{"compound": "the Si adatom on Si-terminated CuAl2-type Ta2Si(211)", "system": "ideal cut", "method": "RPBE + transition-state theory with r2SCAN vibrations", "remark": "the same calculation in r2SCAN missed its lab check on pure metals' adatoms; another, rearranged cut of this plane is lower; this ideal face wouldn't be stable in equilibrium", "log10 of the defect diffusivity along [-111] in cm²/s at 300 °C": -11.9}
{"compound": "hydroxylated monoclinic ZrO2(-111) with 4.5 bridging OH/nm²", "system": "reaction O-H* + O-Hf(C5H5)(NMe2)2* → (O)2Hf(C5H5)(NMe2)* + HNMe2 (later ligand exchange; following O-H* + HfCp(NMe2)3 → O-Hf(C5H5)(NMe2)2* + HNMe2; the grafted Hf is bonded to two O of the surface), 1.33 nm² surface cell", "method": "HSE06-D3(BJ)//r2SCAN+rVV10", "remark": "not checked against measurements", "reaction energy with products at infinite separation [eV]": 0.41, "reaction energy to infinitely separated products (best site among those sampled) [eV]": 0.26, "energy change of reaction up to the adsorbed products [eV]": -0.04, "energy required to desorb the gaseous product [eV]": 0.45}
{"compound": "Si(110), with one H on each top Si atom", "system": "etch step I(g) → I (on its neighbour Si), with the surface's Si-Si parted (the first reaction of I• near the Si-Si chain bond of (*Si)(*SiH)2SiI), 1.25 nm² cell", "method": "r2SCAN+rVV10", "zero-point energy correction to the activation barrier, relative to the adsorbed state [eV]": 0.02}
{"compound": "wurtzite AlN with Ca on 8.33% of the cation sites and Si on 8.33% of the cation sites", "system": "(0001) film at 0% biaxial strain, one quasi-random Al40Ca4Si4N48 cell, uniform polarization reversal through the layered hexagonal structure", "method": "DFT-r2SCAN", "remark": "the same calculation in r2SCAN+rVV10 missed its lab check; real films switch at far lower fields", "ideal coercive field from the steepest point of the switching energy profile, forward [MV/cm]": 41.1, "intrinsic coercive field from the maximum slope of the switching path, backward [MV/cm]": 41.7}
{"compound": "TiN(111) with a complete O monolayer at the would-be N positions and 1/3 ML of H bound to O", "system": "C atom (bonded to 2 C and O) of intact adsorbed hexafluoroacetylacetone (enol), coverage 1.08 × 10¹⁴ cm⁻²", "method": "r2SCAN ΔSCF on r2SCAN+rVV10 geometries", "remark": "not checked against measurements; an idealized termination; a bond of the surface opens", "core-level C 1s binding-energy shift (relative to C bonded to O and 2 C in gaseous Hhfac, 1.31, 1.36 and 1.52 Å from its heavy neighbours, after adding the adsorbate-free surface's work function) [eV]": -4.72, "initial-state part of the C 1s shift (relative to C bonded to O and 2 C in gaseous Hhfac, 1.31, 1.36 and 1.52 Å from its heavy neighbours, after adding the adsorbate-free surface's work function) [eV]": -2.48, "final-state (screening) part of the C 1s shift (relative to C bonded to O and 2 C in gaseous Hhfac, 1.31, 1.36 and 1.52 Å from its heavy neighbours, after adding the adsorbate-free surface's work function) [eV]": -2.24}
{"compound": "adsorbate-free W(110)", "system": "O atom (in C6H5CoO; bonded to C, and to 2 W of the surface) of reacted CoCp(CO)2 (split into C6H5CoO (on W) and CO (on W)), coverage 0.88 × 10¹⁴ cm⁻²", "method": "RPBE ΔSCF on r2SCAN+rVV10 geometries", "remark": "not checked against measurements; other products may be lower", "core-level O 1s binding-energy shift (relative to O bonded to C in gaseous CoCp(CO)2, after adding the adsorbate-free surface's work function) [eV]": -2.91}
{"compound": "OH-terminated amorphous Al2O3 (7.2 OH nm⁻²)", "system": "reaction O-H* + MoCl5 → O-MoCl4* + HCl at a full inhibitor layer of acetylacetone (enol) (bound by Hacac + OH* → C5H7O2* + H2O; 3.6 per nm²), 1.11 nm² supercell", "method": "optB88-vdW//r2SCAN+rVV10", "remark": "not checked against measurements; a surface atom is drawn up, over an unknown barrier; one patch of a glass that a learned potential made; the slab has a lower form", "reaction energy from the separated reactants to the adsorbed products [eV]": -0.58, "ΔEr for non-interacting reactants going to non-interacting products [eV]": -0.31}
{"compound": "H3O⁺-assisted Ge–O cleavage by aqueous HF in Ge(OH)2F-OSiH3 (a cluster model of oxidized SiGe)", "system": "3 extra explicit H2O, [preassociated etchant] = 1 M, associative mechanism", "method": "ωB97M-V/C-PCM//B3LYP-D4", "remark": "this method missed its lab check; in ωB97M-V/SMD it lies below a neighboring minimum, so is no barrier from that side", "Gibbs free energy of the first transition state (Ge-F bond formation and H transfer) relative to the separated reactants at 25 °C [kJ/mol]": 36.2, "ΔG of TS2 vs. separated reactants (H transfer, 25 °C) [kJ/mol]": 27.2, "ΔG(TS5) vs. separated reactants (H transfer, 25 °C) [kJ/mol]": 10.0}